DFT results

orthorhombic Zn₃SSeTe [#44], (100) slab, 4.0 Å film / HSE06@PBE / calculated band gap 2.82 eV
Ba4Sr2N3H3 [C2/m] / PET-OMAD-S (machine-learned potential) / shear modulus (Hill average) 19.77 GPa / Young's modulus (Hill average) 49.53 GPa / highest zone-centre vibration of the computed cell 724.2 cm⁻¹ / energy of mixing from Ba2NH and Sr2NH in the P-3m1 structure 3.863 meV/atom / Poisson's ratio (Hill average) 0.253 / longitudinal speed of sound in a polycrystal 3.450 km/s
hexagonal La₃ZnAl₃Si₂ [#189] / PBEsol / volume 21.7 Å³ per atom
rhombohedral YAu₄Zn₃ [#166], zirconium replacing yttrium, 1 in 4 / OFR2 / density of states within about 0.4 eV of the Fermi level 0.374 states/eV per atom
PtAgCu6 [P4/mmm], neutral Pt-on-Ag antisite, 32-atom cell / MS0 / density of states within about 0.4 eV of the Fermi level 0.325 states/eV per atom
tetragonal NbCu₂ [#139] / r2SCAN+SOC (remark: doubtful: it includes the strain energy of another functional's geometry) / formation energy 0.07 eV per atom
MnCo3Ni3 [P63/m] / SevenNet-0 (machine-learned potential) / formation energy 0.00 eV per atom
trigonal Mg₃Ir₂ZnSi₂ [#156], neutral iridium vacancy (site 2 of 2), 32-atom cell / r²SCAN / mean outward shift of the defect site's first shell of neighbours 0.072 Å / largest shift of a host atom 0.092 Å